DFT-r2SCAN predicts that Cu₉O₂ (Immm) has a mean atomic volume of 11.6 Å³ per atom.

DFT-r2SCAN gives RbNa₂Th₆Mg₈P₈N₆H (I4/mmm) a B0 of 63 GPa.

DFT-r2SCAN gives a (210) slab of Ta₆Co₈Be₁₅ (Fm3̄m) (spin polarization neglected) a surface energy per unit area of 3.03 J/m².

r2SCAN+rVV10 gives Sr₃Bi₂O (Cmcm) a minimum site-exchange energy of two unlike atoms of 3.22 eV.

HSE06+D3 gives KMo2O4F5 (P21/m) a computed smallest direct band-gap energy Eg,dir of 5.39 eV, a computed Eg (with SOC) of 4.48 eV, a theoretical density of 3.75 g cm⁻³ and an energy above the convex hull of competing phases of 3 meV/atom.

DFT-r2SCAN predicts that a (112̄0) slab of cesium nitrate (CsNO₃) (R3m) has a surface energy per unit area of 0.17 J/m².

DFT-r2SCAN gives Sc4Zr7Pb2B20 (P-6m2) a theoretical density of 6.28 g cm⁻³, an energy above the convex hull of competing phases of 30 meV/atom, an atomization energy per atom of 6.55 eV/atom and an electronic DOS g(EF) of 0.20 per eV per atom.

DFT-PBEsol gives Pd₂PtAl₆ (Immm) a net magnetic moment μ of 0.00 μB per atom.

DFT-r2SCAN predicts that LaIn2 (Imma) has a largest local moment of 0.16 μ_B, a saturation magnetization of 0.05 T, an absolute DOS spin polarization at EF of 3 % and an energetic preference for ferromagnetism over the lowest-lying alternative ordering of 17 meV per magnetic atom.

HSE06 with spin-orbit coupling where it matters, at 300 K gives Ba₃PO₂N₂H (Pnma) (carriers: holes) a m*_DOS,h (HSE06) of 3.91 m₀.

DFT-r2SCAN gives Tm₂RhGe₂ (C2/m) (remark: 4f moments left out) a net magnetic moment μ of 0.00 μB per atom.

DFT-r2SCAN gives Lu₂₇In₇ZrN₃₅ (R3) a net magnetic moment μ of 0.00 μB per atom.